Computed values

Calculations on substitutional Fe on the Ti site at the 180° domain wall lying in the (110) plane of tetragonal PbTiO₃ (a and b locked to those of SrTiO₃, defect with q = -1 at (0.5, 0.5, 0.5) (non-polar parent cell, fractional), A_wall = 91 Å² per defect) with r2SCAN+rVV10 (remark: not checked against measurements; uncorrected for its images' field, which can attract the wall) yield a trapping energy of the defect at the domain wall, positive if attractive of 0.026 eV and a magnitude of the defect energy difference between the two domains of 0.000 eV.